DFT results

compound & space group & method & remark & alloy formation enthalpy from the P4/mmm parent compounds Sc3Ru2Ga and Hf3Ru2Ga [meV atom⁻¹] \\
\hline
Hf3Sc3Ru4Ga2 & I4/mmm & optB88-vdW & doubtful: it includes the strain energy of another functional's geometry & -49.26 \\